First-principles data

We ran LDA on cubic ordered Sc$_{0.75}$Al$_{0.25}$N [No. 215] and found that its harmonic mean of the directional hole effective masses is 1.950 m_e. We ran vdW-DF-cx on rhombohedral LiSbO$_{3}$ (lithium antimonate) [No. 148] (remark: doubtful) and found that its harmonic mean of the directional hole effective masses is 3.123 m_e. When cubic Ca$_{6}$N$_{2}$BiSb [No. 225] is calculated with LDA (VWN), the harmonic mean of the directional hole effective masses is 0.128 m_e. We ran r2SCAN+D4 on AlInGa2Zn2O8 [C2/m] (remark: doubtful) and found that its harmonic mean of the directional hole effective masses is 2.413 m_e. We ran PBE+D3(BJ) on triclinic ordered Sb$_{2}$Se$_{0.5}$STe$_{1.5}$ [No. 1] (remark: doubtful: the gap is so narrow that the bands may be inverted) and found that its harmonic mean of the directional hole effective masses is 0.183 m_e. When monoclinic TiGe$_{2}$O$_{6}$ [No. 5] is calculated with SCAN, the harmonic mean of the directional hole effective masses is 3.823 m_e. We ran LDA on monoclinic ordered InAl$_{0.5}$Ga$_{0.5}$O$_{3}$ [No. 6] (remark: doubtful) and found that its harmonic mean of the directional hole effective masses is 1.887 m_e. We ran mBJ on monoclinic ScAlO$_{3}$ (scandium aluminate) [No. 12] (remark: doubtful) and found that its harmonic mean of the directional hole effective masses is 2.992 m_e. We ran rev-vdW-DF2 on a sheet of trigonal BAs (boron arsenide) [No. 156] (1 layer thick) (remark: doubtful) and found that its harmonic mean of the directional hole effective masses is 0.157 m_e. We ran r2SCAN+D3(BJ) on trigonal ordered HfS$_{0.5}$Se$_{1.5}$ [No. 164] and found that its harmonic mean of the directional hole effective masses is 0.286 m_e. We ran PBEsol+D3(BJ) on Li6CdCl8 [Fm-3m] (remark: doubtful) and found that its harmonic mean of the directional hole effective masses is 1.287 m_e. When monoclinic ordered Cu$_{2}$MnSi$_{0.5}$Ge$_{0.5}$S$_{4}$ [No. 6] is calculated with GGA-PBE, the harmonic mean of the directional hole effective masses is 0.478 m_e, the highest spin magnetic moment among all atomic sites is 4.175 μB and the alloy formation enthalpy from the Pmn21 parent compounds Cu$_{2}$MnGeS$_{4}$ and Cu$_{2}$MnSiS$_{4}$ is 0.858 meV/atom.